| Compound | Case | Functional | Remark | Result |
|---|---|---|---|---|
| cyclo[CH₂CH₂CH₂CHCHCH](ads) on RuAl(110), Al/Ru-terminated | - | optB88-vdW//rev-vdW-DF2 | the same calculation in rev-vdW-DF2 missed its lab check | formation energy (against CH4(g) and H2(g)) 4.25 eV |
| amorphous gallium zinc oxide with an atomic Ga:Zn ratio of 1:1 | O atom (bonded to 2 Ga and 1 Zn; 3.25 Å from the defect) at an O vacancy holding one H (charge +1; as H on metal; the missing O was bonded to 1 Ga and 3 Zn; nearest metals Zn at 1.9 Å, Zn at 1.9 Å, Ga at 2.0 Å, Zn at 2.4 Å and Zn at 3.7 Å) | HSE06 on r2SCAN geometries | such values missed their lab check; a learned potential made the glass; the sign means little, as η is near 1 | quadrupole coupling C_Q of ¹⁷O 4.54 MHz |